First-principles data

As1 Cs4 P7 S28 Sc4 (space group No. 1) by HSEsol → computed band gap 3.0 eV
Ag1 Cu1 Hg1 Se4 Si1 (space group No. 82) by HSE06 hybrid DFT → computed band gap 0.9 eV
Cr1 In15 S8 Se16 (space group No. 8) by HSE06 hybrid DFT → computed band gap 1.8 eV
Ho1 Nb1 O6 Ra2 (space group No. 225) by r2SCAN meta-GGA (remark: 4f levels left out) → computed band gap 3.5 eV
ordered MgTe₀.₅Se₀.₅ (space group No. 160) by DD-r²SCANH with spin-orbit coupling → computed band gap 3.1 eV
tellurium dioxide (space group No. 19) by HSEsol → computed band gap 4.2 eV; vs measured: TeO2 (amorphous): optical gap = 3.79 eV (bulk glass)
Ba16 O32 W1 Zr7 (space group No. 123) by r²SCAN0 → computed band gap 2.5 eV
As1 Sb1 Se3 (space group No. 62) by G0W0 with spin-orbit coupling → computed band gap 0.9 eV
Be1 Cu2 Sn1 Te4 (space group No. 121) by r2SCAN meta-GGA → computed band gap 0.0 eV
Bi2 La5 Sn2 (space group No. 64) by r2SCAN meta-GGA → computed band gap 0.0 eV
K3 O8 P2 Sc1 (space group No. 164) by HSE06 hybrid DFT → computed band gap 6.1 eV
ordered Cd₀.₅Zn₀.₅Te₀.₂₅Se₀.₇₅ (space group No. 5) by an optimally tuned hybrid with spin-orbit coupling → computed band gap 2.1 eV
RaBe(AsO4)F (space group Cc) by r²SCAN+rVV10 → computed band gap 5.2 eV
Au2 Ca4 O8 Sr1 (space group No. 139) by r2SCAN meta-GGA → computed band gap 1.7 eV
calcium ferrite-type CaAl₂O₄ by DD-RSH-CAM → computed band gap 8.8 eV
Ca1 Ge1 Se2 (space group No. 62) by HSE06 hybrid DFT → computed band gap 1.6 eV